Computed values

Q: What does r²SCAN give for Pd8Ge2As [Immm]?
A: The nearest neighbours (Pd–As) is 2.52 Å and the nearest neighbours (Pd–Ge) is 2.53 Å.

Task: estimate the r²SCAN result for the hafnium iridium selenide Hf6IrSe2 [P-62m].
Answer: plasma frequency 3.54 eV, rms Fermi velocity 4.31 ×10⁵ m/s, resistivity times mean free path 17.7 ×10⁻¹⁶ Ω m², lowest plasma frequency 1.77 eV, highest plasma frequency 5.59 eV and resistivity times mean free path along best axis 7.25 ×10⁻¹⁶ Ω m²

Task: estimate the r²SCAN+rVV10 result for Y2SiI2 [P-3m1].
Answer: distance to the next valence band 0.00 eV

Q: What does r²SCAN give for ScNiPtZn [I-4m2] (remark: metallic, and in good metals electrons carry most of the heat)?
A: The bulk over shear modulus is 2.61, the longitudinal sound speed is 4.75 km/s, the transverse sound speed is 2.39 km/s, the mean sound speed is 2.68 km/s, the Debye temperature is 327 K and the minimum lattice thermal conductivity is 0.89 W/(m K).

Task: estimate the r²SCAN+U result for CaCuW2O8 [P-1].
Answer: quadrupole coupling size (Cu) 70.5 MHz, highest NQR line (Cu) 35.4 MHz, field gradient Vzz (W) 21.5 ×10²¹ V/m² and field gradient's asymmetry (W) 0.70

Q: What does r²SCAN+rVV10 give for the indium tantalum chloride InTaCl6 [R-3m]?
A: The electrons per atom (filled shells, In 5s) is 2.0, the band centre from the valence band top (filled shells, In 5s) is -1.52 eV, the electrons per atom (filled shells, In 5p) is 0.6, the electrons per atom (filled shells, Ta 5d) is 3.2, the electrons per atom (filled shells, Cl 3p) is 5.3 and the band centre from the valence band top (filled shells, Cl 3p) is -2.19 eV.

Task: estimate the r²SCAN result for Co2PtSi4 [R-3m].
Answer: states at the Fermi level 0.42 per eV per atom

Task: estimate the r²SCAN result for LaMoN3 [Pm].
Answer: electrons per atom (filled shells, La 5d) 1.3, band centre from the valence band top (filled shells, La 5d) -3.27 eV, electrons per atom (filled shells, La 4f) 0.2, band centre from the valence band top (filled shells, La 4f) -2.01 eV, electrons per atom (filled shells, Mo 4d) 3.7 and band centre from the valence band top (filled shells, Mo 4d) -4.40 eV

Task: estimate the r²SCAN+rVV10 result for the rubidium dysprosium silver telluride RbDy2Ag3Te5 [Cmcm].
Answer: mean Bader basin volume (Rb) 28.4 Å³, mean Bader basin volume (Ag) 22.6 Å³, mean Bader basin volume (Dy) 17.8 Å³ and mean Bader basin volume (Te) 39.8 Å³

Task: estimate the r²SCAN result for CrMnFeAl intermetallic [R3m].
Answer: net magnetic moment 0.0 μB per atom

Task: estimate the r²SCAN result for Cu9Zn2Ga intermetallic [P4/mmm].
Answer: permittivity at 633 nm (ε1) -13 and permittivity at 633 nm (ε2) 4.1

Task: estimate the r²SCAN result for SrGaO(BO3) [Pbam].
Answer: mean Bader charge (Sr) 1.67 e, mean Bader charge (Ga) 1.94 e, mean Bader charge (B) 2.41 e and mean Bader charge (O) -1.51 e